First-principles data

- S2 Sb1 Sc4 (Cmcm), (001) in-plane biaxial strain of -1.5%: HISS atomic volume 19.8 Å³/atom
- As1 Mn1 Ti1 (P-62m), 120° magnetic order: AM05 maximum spin magnetic moment on a single atom 1.245 μB, energy relative to the ferromagnetically initialized state -38.75 meV per Mn atom
- F (R-3m), at p = 2 GPa: HSE06+D3 (remark: doubtful: two programs disagree under rVV10) a 2.960 Å, unit cell dimension c 10.47 Å, crystallographic density D_x 2.382 g/cm3, mean nearest-neighbour (NN) spacing 1.388 Å, d_min(F–first shell) 1.388 Å, first-shell F bond distance (max.) 1.388 Å; vs lab value: F2 (solid) at ambient pressure: density 1.9 g/cm³
- Mo2 Pt1 Se4 Te2 (P3m1): HSE DOS near E_F (about ±0.2 eV) 0.223 states/eV per atom
- In3AsS3 (Cm): HSE a 13.81 Å, b-axis lattice constant 4.081 Å, unit cell dimension c 7.158 Å, crystallographic density D_x 4.310 g/cm3, mean nearest-neighbour (NN) spacing 2.469 Å, interaxial angle β in the conventional cell 100.1 °
- Sn2GeSe6 (P-3m1): sX-LDA calculated band-gap energy 0.40 eV
- Mn5B2 (C2/c): r²SCAN (remark: doubtful) B-site bond length averaged over the 7 nearest neighbours 2.158 Å
- Ba1 F6 Os1 (R-3m), at p = 10 GPa: HSE a 7.257 Å, unit cell dimension c 6.963 Å, crystallographic density D_x 6.926 g/cm3, mean nearest-neighbour (NN) spacing 2.012 Å, d_min(Ba–first shell) 2.657 Å, first-shell Ba bond distance (max.) 2.786 Å
- La2 Ni1 Pd1 Sb2 (P-6m2): PET-OMat-S (machine-learned potential) heat of formation -0.99 eV atom⁻¹
- Co1 Pt1 (P4/nmm): MACE-MPA-0 (machine-learned potential) C44 116.8 GPa, isotropic Poisson ratio (VRH) 0.322, polycrystalline longitudinal sound velocity 5.012 km s⁻¹, speed of sound (shear waves, polycrystal) 2.570 km s⁻¹, elastic-constant Debye temperature T_D 359.4 K
- As4 B5 Sb1 (R3m): GGA-PBEsol electron band mass 0.30 mₑ
- ordered Sn0.5Ge0.5O2 (I-4): r²SCAN strong optical absorption onset E_onset at 10 μm⁻¹ 4.138 eV, reflectivity R(λ = 589 nm) 6.926 %, RI at 589 nm 1.714, k (589 nm) 0.000, RI at 193 nm 1.346, k (193 nm) 0.276
- As1 Au3 Ba1 Ge4 Sr1 (Pmm2): GGA-PBEsol wavenumber of the lowest-lying optical phonon at the Brillouin zone centre (negative if imaginary) 41.81 cm^-1
- Cu2 Ni2 Rh1 Ti1 (Imm2): HISS atomic volume 12.1 Å³/atom
- ordered Cd0.5Mg0.5Se0.5Te0.5 (R3m): PBE0 calculated band-gap energy 2.46 eV
- Mg3 N4 W1 (C2/m), (001) in-plane biaxial strain of -0.5%: GGA-PBEsol hole effective mass m_h* harmonically averaged over directions 0.714 mₑ, energy relative to the unstrained structure 0.329 meV atom⁻¹, average in-plane normal stress (+ tensile, − compressive) -0.770 GPa